Simulation summary

compound & symmetry & system & method & remark & result \\
\hline
gas-phase reaction Si(OEt)4 → Si(OH)(OEt)3 + C2H4 & - & - & ωB97M(2)//PBE0-D3(BJ) & not checked against measurements & one-step enthalpic barrier at 298 K 261.8 kJ/mol \\
silver cluster containing 5 atoms, supported on copper(111) & - & unreacted adsorbed state & RPBE & the same calculation in r2SCAN+rVV10 missed its lab check & energy of the heaped or upright form less the flat-lying form 0.25 eV \\
WO3 & P21/c & Ru on W's site & DD-RSH-CAM & less sure for a partly filled d or f shell; a charge may not be stable & (2+/+) CTL above the VBM 0.07 eV; (2+/+) CTL below the CBM 3.82 eV \\
NiSi & Pnma & free-standing 0.42 nm diameter [100] nanowire, 6 atoms per repeat, as Ni3Si3, 300 K, current along the wire & PBEsol on rescaled r2SCAN geometries & not checked against measurements; partly reconstructed from the ideal cut & ballistic Landauer conductance at μ − E$_{F}$ = -0.2 eV 1.55 G₀; ballistic Landauer conductance at μ − E$_{F}$ = -0.1 eV 0.433 G₀; ballistic Landauer conductance at μ − E$_{F}$ = +0.1 eV 0.800 G₀; ballistic Landauer conductance at μ − E$_{F}$ = +0.2 eV 1.79 G₀ \\
monoclinic HfO2(001) on amorphous SiO2 & - & interstitial Hf (charge -2; 1.1 Å into the amorphous SiO2 from the interface; nearest its centre are Hf at 0.0 Å, O at 1.9 Å and O at 2.0 Å) in a stack & PBEsol on HSE06 geometries & atoms' shifts narrowly missed their lab check; one small model of the interface; includes a wider rearrangement of the stack; atoms move off their sites & initial-state contribution to the defect-induced Si 2p binding-energy shift of an atom 3.3 Å from the defect's center -3.26 eV; defect-induced initial-state Hf 4f binding-energy shift for one atom 3.4 Å from the defect center (lower-valued of 2 site types at that distance) -1.06 eV; change in Hf 4f binding energy on introducing the defect (initial-state model, 2-atom average for the higher-valued of 2 kinds of site 3.4 Å from the defect centre) -0.73 eV; defect-induced initial-state Si 2p binding-energy shift for one atom 3.5 Å from the defect center (lower-valued of 2 site types at that distance) -2.31 eV; initial-state Si 2p core-level shift (CLS) in binding energy due to the defect for a single atom at 3.5 Å from its centre (higher in value of 2 inequivalent sites there) -0.87 eV; defect-induced initial-state O 1s binding-energy shift for one atom 3.7 Å from the defect center (lower-valued of 2 site types at that distance) -1.48 eV \\
Ti-terminated B1 TiN(111) in contact with fcc copper (111) & - & lower crystal first, 9:13 ratio of surface cells, max. strain 0.8%, 14° between close-packed directions of adjacent crystals & r2SCAN meta-GGA & this method missed its lab check; an idealized interface & Cu-on-TiN work of adhesion 3.71 J m-2 \\
amorphous SiO$_{2}$ surface with Si-CH$_{3}$ species at an areal density of 4.1 nm⁻² & - & C atom (bonded to H, O and 2 C) of intact adsorbed AlMe2(OiPr), coverage 0.69 × 10¹⁴ cm⁻² & HSE06 ΔSCF on r2SCAN+rVV10 geometries & not checked against measurements; one small patch, and a learned potential made the glass & C 1s BE shift from gas-phase DMAI (reference atom: C bonded to H, O and 2 C) -0.14 eV \\
a-Si$_{3}$N$_{4}$ with an areal density of 4.3 per nm² for NH$_{2}$ and 4.3 per nm² for NH & - & reaction [C2H2N3]* + MoO2Cl2 → Cl* + [C2H2N3]MoO2Cl at a full inhibitor layer of 1,2,4-triazole (bound by triazole + NH2* → C2H2N3* + NH3; 3.4 per nm²), 1.16 nm² periodic slab, gas held at 10 Pa & transition-state theory on r2SCAN+rVV10 & not checked against measurements; an unconfirmed saddle; its edge-sharing tetrahedra may be unusually reactive; one patch of a glass that a learned potential made; the slab has a lower form; with estimated vibrations & base-10 logarithm of the per-site net rate in s⁻¹ at 250 °C, assuming no competing reactions -6.4; base-10 logarithm of the per-site net rate in s⁻¹ at 400 °C, assuming no competing reactions -5.1; base-10 logarithm of the per-site net rate in s⁻¹ at 550 °C, assuming no competing reactions -4.3 \\
Chevrel-phase AgMo$_{6}$Se$_{8}$ & - & after r2SCAN structural relaxation & LAK + Boltzmann transport with a constant mean free path & the same calculation in r2SCAN missed its lab check & apparent carrier density 1/(e·abs(⟨R$_{H}$⟩)) at 295 K 2.66 ×10²² cm⁻³; Hall mobility per nm of mean free path at 295 K 0.587 cm²/Vs \\
gaseous RuO2F & - & name: fluorodioxoruthenium & ωB97X-D3(BJ) & - & harmonic wave number ν̃ of vibration 1 of 6 in order of increasing energy 145 cm^-1; harmonic wave number ν̃ of vibration 2 of 6 in order of increasing energy 179 cm^-1; harmonic wave number ν̃ of vibration 3 of 6 in order of increasing energy 321 cm^-1; harmonic wave number ν̃ of vibration 4 of 6 in order of increasing energy 673 cm^-1; harmonic wave number ν̃ of vibration 5 of 6 in order of increasing energy 986 cm^-1; harmonic wave number ν̃ of vibration 6 of 6 in order of increasing energy 1094 cm^-1 \\
amorphous InGaZnO$_{4}$ (a-InGaZnO$_{4}$) & - & 12 O atoms (those within 4 Å of the defect) at an O vacancy (charge 0; the missing O was bonded to 3 In and 1 Ga; nearest metals In at 1.8 Å, In at 2.0 Å, In at 2.2 Å, Ga at 2.4 Å and Ga at 3.3 Å) & r2SCAN meta-GGA & not checked against measurements; a learned potential made the glass & mean initial-state chemical shift in O 1s binding energy with respect to the same sites in the defect-free host 0.09 eV \\
aqueous [Co(C2H4NO2)(OH)(H2O)3] & - & octahedral, quartet, ligand bound by 1 amine N and 1 carboxyl O; ligand, in any protonation state: glycinate & ωB97M-V/SMD//B3LYP-D4 with no outer waters & - & Wiberg bond order of the Co–O(carboxyl) bond 0.17; ligand amine N–Co Wiberg bond order 0.20; Wiberg index for the cobalt–hydroxide bond 0.33; WBI(Co–OH₂) 0.12 \\
CCH$_{2}$CH$_{2}$CH(O)CHC(ads) → CCH$_{2}$CHCH(O)CHC(ads) + H(ads) on the Ru(0001) surface & - & - & harmonic transition-state theory on rev-vdW-DF2 & this method missed its lab check on barriers & log10 of the forward rate constant in s⁻¹ at 200 °C 3.7; log10 of the forward rate constant in s⁻¹ at 300 °C 5.4; log10 of the forward rate constant in s⁻¹ at 400 °C 6.7; log10(k$_{rev}$/s⁻¹) at 300 °C, per site at unit coverages 7.2 \\
W$_{2}$C & P$\bar{3}$1m, No. 162 & H bound to the C vacancy, lowest in energy of the symmetry-distinct C sites, H–W coordination number 6 & PBEsol on rescaled r2SCAN geometries & not checked against measurements & ZPE-uncorrected E$_{bind}$(H_i–vacancy) with attraction taken as positive 0.48 eV; energy released when the vacancy captures an interstitial H atom (positive if exothermic, with r²SCAN zero-point correction) 0.44 eV \\
As dangling bond (backed by one Al, one Ga and one In) near the interface of Al$_{2}$O$_{3}$ on As-terminated In$_{0.5}$Ga$_{0.5}$As(001) & - & 1.0 Å into the In0.5Ga0.5As from interface 2, the lower As-terminated (001) face of In0.5Ga0.5As against Al2O3, total charge +1, reaction: As-H + H in a bond of the channel → bare As + H2 & HSE06 + transition-state theory with a kT/h prefactor & one path at one site in one model; the bonds that change differ from those named; more than one step, with one saddle converged; a lower spin state wasn't relaxed; not checked against measurements & base-10 logarithm of the zero-point-corrected forward rate in s⁻¹ at 125 °C -14.6; base-10 logarithm of the zero-point-corrected forward rate in s⁻¹ at 400 °C -3.1; log10(k$_{rev}$/s⁻¹) with zero-point energy correction at 125 °C 1.8; log10(k$_{rev}$/s⁻¹) with zero-point energy correction at 400 °C 6.6 \\
InP(110) + 4.1 Cl/nm² (adsorbed on the bare surface) & - & 1.47 nm² slab cell & r2SCAN+rVV10 & a rebuilt layer, which a real surface needn't reach & average Bader atomic charge before the modification, for lifted surface In bonded to 2 of the added Cl 0.87 e; mean Bader charge of lifted surface In bonded to 2 Cl from the added atoms, after modification 1.26 e; avg. In–P backbond length, pre-modification (only bonds left intact, raised surface In with 2 added Cl attached) 2.509 angstrom; average length of the intact In–P back bonds after surface modification (lifted surface In bonded to 2 added Cl) 2.571 angstrom \\
H-terminated Si(001)-(2×1) with rebonded SB steps & - & reaction SiCl4(g) + H* → SiCl3* + HCl(g) (exchange with a surface group; the two bonds swap partners) at a surface Si atom that is rebonded to a step, in-plane supercell area 4.73 nm² & r2SCAN+rVV10 & not checked against measurements & adsorption energy prior to reaction, negative for binding -0.37 eV; reaction energy from separated reactants to separated products 0.40 eV; reaction energy from separated reactants to adsorbed products, before desorption 0.14 eV; energy of desorption of the gaseous product 0.25 eV \\
amorphous In-Ga-Zn oxide (In:Ga:Zn = 1:2:1) & - & O atom (neighbours Ga at 1.85 Å (which has 4 O), Ga at 1.96 Å (4 O), In at 2.11 Å (6 O); 3.69 Å from the defect) at interstitial H (charge -1; as H on metal; nearest metals Zn at 1.6 Å, Ga at 1.8 Å, In at 3.1 Å, Ga at 3.2 Å and Ga at 3.2 Å) & HSE06 on r2SCAN geometries & such values missed their lab check; a learned potential made the glass; usually not the lowest form at this charge & ¹⁷O C_Q 4.99 MHz; electric field gradient asymmetry parameter 0.51 \\
polar orthorhombic (Pca21) Hf0.5Zr0.5O2 with Sc on 6.25% of the cation sites and compensating vacancies on 1.56% of the O sites & - & clamped to the polar phase's (001) plane at +3% biaxial strain, in its own lowest orientation, one quasi-random Hf15Zr15Sc2O63 cell & r2SCAN+rVV10 & - & effective number of nearest neighbors of Sc 5.9; mean bond length around Sc 2.145 angstrom; effective number of nearest neighbors of Hf 6.5; mean bond length around Hf 2.139 angstrom; effective number of nearest neighbors of Zr 6.4; mean bond length around Zr 2.150 angstrom \\
zinc-blende GeSi & - & N interstitial defect (N$_{i}$), ordered host, 1×10²⁰ defects per cm³ in charge state -1, excluding free-carrier scattering & HSE06 (partly with r2SCAN force constants) + T-matrix and Boltzmann transport & the same calculation in r2SCAN missed its lab check on dopants that give free carriers; from a small supercell, whose images affect the defect strongly; the real, disordered material conducts heat much less well & lattice thermal conductivity at 300 K with defect scattering from force-constant changes only (defect mass neglected) 51.8 W/mK \\
Pt & Fm$\bar{3}$m, No. 225 & free-standing (111) slab, 0.9 nm thick,, 4-atomic-layer film with current flowing along [1$\bar{2}$1] at 300 K & r2SCAN on rescaled PBEsol geometries & not checked against measurements & Sharvin conductance per width G$_{Sh}$/W at a Fermi-level offset of -0.2 eV 20.2 G₀/nm; Sharvin conductance per width G$_{Sh}$/W at a Fermi-level offset of -0.1 eV 20.1 G₀/nm; Sharvin conductance per width G$_{Sh}$/W at a Fermi-level offset of +0.1 eV 17.0 G₀/nm; Sharvin conductance per width G$_{Sh}$/W at a Fermi-level offset of +0.2 eV 16.0 G₀/nm \\
gas-phase protolysis Al(CH3CH(CH3)O)(CH3)2 + HCl → Al(CH3CH(CH3)O)(CH3)Cl + CH4 & - & - & ωB97X-D3(BJ) & - & activation entropy at 298 K and 1 bar relative to the separated reactants on the singlet surface -158.2 J/(mol K); ZPE(TS) − ΣZPE(isolated reactants) for the singlet path 2.0 kJ/mol \\
4H-SiC & - & B interstitial defect (B$_{i}$), 4H polytype, charge +3, C3v symmetry, atom: the defect's B, with 4 C and 6 Si as neighbours & r2SCAN meta-GGA & - & on-site IFC along the stiffest principal axis (rest of the lattice fixed) 11.1 eV/Å²; self-force constant along the middle principal axis with the rest of the lattice frozen 11.0 eV/Å²; on-site IFC (softest axis, other atoms fixed) 10.8 eV/Å² \\
isolated Ga⁰–Y⁰ atom pair & - & lowest state identified, spin-unrestricted SCF & scalar-relativistic CCSD(T) & unlike r2SCAN's & net number of unpaired electrons at 0.9 Å 0.00; net number of unpaired electrons at 2.2 Å 2 \\